DFT results

α-In2Se3-type AlGaSe3 monolayer ordered Se-Al-Se-Ga-Se upward, polar form with its fourfold metal at the bottom, uniform polarization reversal at fixed lattice, starting from fourfold metal below and sixfold above, s = path length over all atoms | r²SCAN+rVV10 (remark: not checked against measurements) | ΔV at s = 4.47 Å (vacuum above minus vacuum below) 1.75 V